Computed values

According to r²SCAN+rVV10, CsLaHgTe₃ (No. 63) has a distance to the next valence band of 0.07 eV.
According to r²SCAN+rVV10, Tl₂In₃Br₅ (No. 12) has a distance to the next valence band of 0.82 eV.
According to r²SCAN+rVV10, C6H20Cl4N4 (C2/m) has a distance to the next valence band of 0.01 eV.
According to r²SCAN+rVV10, C₁₆H₁₄BrNO₄ (No. 4) has a distance to the next valence band of 0.00 eV.
According to r²SCAN+rVV10, Rb₃La₃HfS₈ (No. 166) has a distance to the next valence band of 0.00 eV.
At the DFT-r2SCAN level, Na₅V₂N₅ (No. 12) shows a distance to the next valence band of 0.01 eV.
According to DFT-r2SCAN, ReAlSi (No. 129) has a distance to the next valence band of 0.09 eV.
At the r²SCAN+rVV10 level, ZnIn₂SnCl₆ (No. 1) shows a distance to the next valence band of 0.45 eV.
According to r²SCAN+rVV10, BiSeI (No. 62) has a distance to the next valence band of 0.00 eV.
According to r²SCAN+rVV10, Tl₂LaPrS₄ (No. 10) has a distance to the next valence band of 0.49 eV.
According to DFT-r2SCAN, K₂ScIO₆ (No. 166) has a distance to the next valence band of 0.42 eV.
According to r²SCAN+rVV10, C₁₈H₂₀N₂O₆S₂ (No. 5) has a distance to the next valence band of 0.53 eV.